Calculated properties

Task: estimate the PET-OMat-S (machine-learned potential) result for Ti4Cu5Ag intermetallic (Cmmm).
Answer: elastic Debye temperature 302.4 K

Task: estimate the DFT (r2SCAN) result for Cd5S4Te (I-4m2).
Answer: volume 27.2 Å³ per atom